DFT results

Formula  System  Theory  Remark  Result
free-standing (-101) slab of monoclinic (P21/c) HfO2 with 8 cation layers  surface substitution 3 O → 2 N, coverage 1 per 35 Å² on each side  r2SCAN+rVV10  the same calculation in HSE06 missed its lab check; the k-mesh can miss a band edge  bulk-referenced ionization potential (average of the two surfaces) 7.02 eV
a free-standing (101) film of 8 cation layers cut from polar orthorhombic (Pca21) ZrO2  polar axis c, with 2 H2O taken up on each face and 1 × (H⁺ taken off on the positive face and H⁺ added on the negative face) per 37 Å² cell  r2SCAN+rVV10  not checked against measurements; sensitive to the arrangement of H; the k-mesh can miss a band edge  ionisation energy EI on the P+ side 6.65 eV; ionisation energy at the polarisation's negative face 5.63 eV; χ (P⁺ surface) 2.30 eV; P− surface electron affinity 1.29 eV; calculated energy gap (counting any surface states) 4.3 eV
unsupported 12-cation-layer (010) slab cleaved from ferroelectric o-Hf0.5Zr0.5O2 (Pca21)  clean slab, c as the polar axis, Hf layers alternating with Zr layers  one-shot HSE06 on r2SCAN+rVV10 orbitals and geometries  not checked against measurements; the k-mesh can miss a band edge  average ionization potential of the two surfaces 8.14 eV; Eea averaged over the two sides 2.79 eV; calculated energy gap (counting any surface states) 5.3 eV
a free-standing (10-10) film of 6 cation layers cut from wurtzite (P63mc) ZnO  2×1 cell, bare  r2SCAN+rVV10  not checked against measurements; the k-mesh can miss a band edge  average ionization potential of the two surfaces 5.92 eV; Eea averaged over the two sides 4.80 eV; calculated energy gap (counting any surface states) 1.1 eV
free-standing rutile (P42/mnm) TiO2(101) slab with 6 cation layers  lattice relaxed parallel to the surface, original as-cut areas, both faces bare  r2SCAN+rVV10  the same calculation in HSE06 missed its lab check; the k-mesh can miss a band edge  bulk-referenced ionization potential (average of the two surfaces) 6.89 eV
freestanding (10-10)-oriented film of wurtzite GaN (P63mc, 4 cation layers thick)  uncovered surfaces  one-shot HSE06 on r2SCAN+rVV10 orbitals and geometries  not checked against measurements; the k-mesh can miss a band edge  average ionization potential of the two surfaces 6.47 eV; Eea averaged over the two sides 3.67 eV; calculated energy gap (counting any surface states) 2.8 eV
a free-standing (-111) film of 6 cation layers cut from monoclinic (P21/c) ZrO2  bare, doped with 1 Si for Zr per 44 Å² cell, dopants in the second cation layer  one-shot HSE06 on r2SCAN+rVV10 orbitals and geometries  not checked against measurements; the k-mesh can miss a band edge  depth of the valence band maximum below the vacuum level of the face near the dopants 7.45 eV; ionization energy at the surface far from the dopants 7.59 eV; E_vac − E_CBM at the surface near the dopants 2.35 eV; χ (surface far from the dopants) 2.49 eV; calculated energy gap (counting any surface states) 5.1 eV
free-standing fluorite (Fm-3m) CeO2(111) slab with 5 cation layers  adsorbate density 7 H2O/51 Å² on each face  one-shot HSE06 on r2SCAN+rVV10 orbitals and geometries  this method missed its lab check; some molecules are loosely bound and turn easily; sensitive to the arrangement of H; the k-mesh can miss a band edge  bulk-referenced ionization potential (average of the two surfaces) 6.54 eV